DFT results

| compound | space group | system | theory | remark | highest optical phonon frequency at Γ [cm⁻¹] |
|---|---|---|---|---|---|
| GeBi4Te7 | P-3m1, #164 | at 4 GPa | rVV10 | without LO-TO splitting | 152 |